Simulation summary

Q: What does HISS give for MgZn₂S₃ (Imm2) (on the lattice of MgZn2Se3)?
A: The theoretical E_gap is 3.51 eV.

Q: What does r²SCAN give for CuNO₃ (copper(I) nitrate) (R-3c)?
A: The theoretical E_gap is 0.49 eV.

Measurements on unstrained CdS (sphalerite, F-43m) find a band gap of 2.42 eV (298 K).
Task: estimate the HSE06 result for zinc-blende CdS (F-43m) (+1.5% uniaxial strain along [111]).
Answer: theoretical E_gap 2.08 eV

Q: What does r²SCAN give for Mo₃In (P4/mmm) (on the lattice of Ta3In)?
A: The theoretical E_gap is 0.00 eV.

Q: What does SOGGA give for TiTa₂Mo₃ (Cmm2)?
A: The theoretical E_gap is 0.00 eV.

As measured, unstrained BaTiO3 (tetragonal, P4mm) has a band gap of 3.3 eV.
Q: What does GLLB-SC give for rhombohedral barium titanate (+3% biaxial strain in the (10-10) plane)?
A: The theoretical E_gap is 4.52 eV.

Q: What does SG4 give for TiGeO₄ (I-4m2) (-3.6% biaxial strain in the (110) plane)?
A: The theoretical E_gap is 2.39 eV.

Task: estimate the DD-r2SCANH result for MgHfO₃ (magnesium hafnate) (R-3).
Answer: theoretical E_gap 8.09 eV